Compound & Symmetry & System & Method & Remark & Result \\
\hline
stannite copper zinc germanium sulfide & - & Cd$_{Zn}$ defect, 1 out of 5 & LDA & - & substitution energy 0.60 eV \\
Ba2SrTiAl2O9 & P-3m1 & - & MS2 & doubtful: the average over energy may be far from the value at the Fermi level itself, and can even change the other way & density of states within about 0.4 eV of the Fermi energy 0.663 states/eV per atom \\